Compound & Case & Theory & Remark & Vacancy binding energy, E$_{b}$, with a neighbouring W vacancy (positive if attractive) [eV] \\
\hline
substitutional tin on an tungsten site in a-W$_{2}$N & mean of the per-site values & DFT-r2SCAN & not checked against measurements; a learned potential made the glass; sites were chosen for an easy hop of the host's atom & 0.53 \\